{"formula": "Cr3SeI4Cl3", "sg": "P3m1", "xc": "r2SCAN+U+rVV10", "Cl 3p orbital occupancy per atom": 5.4, "barycentre of the filled part of the Cl 3p band referenced to the valence band edge E_v [eV]": -3.48}